Within GGA-PBEsol, the La_Si defect in 4H-silicon carbide (neutral defect with 1 unpaired electron, at the Si k site of the 4H polytype) (remark: from a small supercell, whose images affect the defect strongly; the force constants are rough; sensitive to a small gap between the defect's levels) is found to have a radial force constant of the shortest La–C pair of 9.3 eV/Å² and a radial force constant k_r between La and each of the 2nd to 4th closest neighbouring C atoms of 9.4 eV/Å².